{"compound": "Ca2Hg3Si", "space_group": "R-3m", "method": "SevenNet-0 (machine-learned potential)", "volume [Å³ per atom]": 24.3}
{"compound": "PtNiSi", "space_group": "F-43m", "system": "-3% (110) biaxial strain", "method": "SevenNet-0 (machine-learned potential)", "volume [Å³ per atom]": 13.9}